[r²SCAN] NbC, (110) film, about 13 Å thick: density of states within about 0.2 eV of the Fermi level = 0.414 states/eV per atom
[PBEsol] Ti3Sn (space group Cmcm), (001) surface, 7.0 Å film: density of states within about 0.2 eV of the Fermi level = 1.810 states/eV per atom
[r²SCAN] TiSi (space group Cmmm): density of states within about 0.2 eV of the Fermi level = 0.540 states/eV per atom, mean Fermi velocity = 4.818 10⁵ m/s
[revPBE] AuAg (space group R-3m): density of states within about 0.2 eV of the Fermi level = 0.283 states/eV per atom, mean Fermi velocity = 13.53 10⁵ m/s
[r²SCAN] ThTl3 (space group Pm-3m), (111) surface, 11.0 Å film (remark: doubtful): density of states within about 0.2 eV of the Fermi level = 0.368 states/eV per atom
[PBEsol] CeAsS (space group P4/nmm): density of states within about 0.2 eV of the Fermi level = 1.796 states/eV per atom, spin polarisation near the Fermi level = 80.97 %, largest spin moment on one atom = 0.603 μB
[r²SCAN] Ti (space group Fm-3m): density of states within about 0.2 eV of the Fermi level = 1.485 states/eV per atom, mean Fermi velocity = 3.726 10⁵ m/s
[WC] CSi3 (space group P3m1), (11-20) facet, 10.1-Å-thick slab: density of states within about 0.2 eV of the Fermi level = 0.143 states/eV per atom